First-principles data

Crystal & Case & Method & Remark & Result \\
\hline
a-Ga$_{2}$O$_{3}$ & Ga atom (bonded to 6 O at 1.95 to 2.07 Å), melt-quench model no. 7, without defects & r2SCAN with semicore states & such values missed their lab check; a learned potential made the glass & quadrupole coupling C_Q of ⁷¹Ga -7.2 MHz \\
amorphous In-Ga oxide (In:Ga = 1:2) & Ga atom (bonded to 4 O; 3.49 Å from the defect) at interstitial H (charge -1; as a hydroxyl; nearest metals Ga at 2.5 Å, Ga at 2.6 Å, In at 2.9 Å, In at 3.1 Å and Ga at 3.3 Å) & DFT (r2SCAN) & such values missed their lab check; a learned potential made the glass; it may ionize in a larger cell; metals trap two of the electrons, and in HSE06 such forms are almost never as stable as charge +1 & quadrupole coupling C_Q of ⁷¹Ga 14.8 MHz; field-gradient asymmetry η 0.84 \\